rev-vdW-DF2//r2SCAN+rVV10 run on silanol-terminated SiO₂(101) in the α-cristobalite structure, αOH = 4.9 OH/nm² (single silanols only), reaction O-SiMe3* + InMe3 → O-InMe2* + SiMe4 (inhibitor's displacement; following O-H* + SiMe3(NMe2) → O-SiMe3* + HNMe2; the grafted Si is bonded to one O of the surface), 1.63 nm² supercell (remark: not checked against measurements) finished: Ea from the adsorbed state = 2.11 eV, relative energy of the transition state (zero = separated reactants) = 1.34 eV, activation energy of the reverse reaction starting from the adsorbed products = 2.01 eV, energetic span δE, max(Ej − Ei) with state j after state i, desorption included = 2.11 eV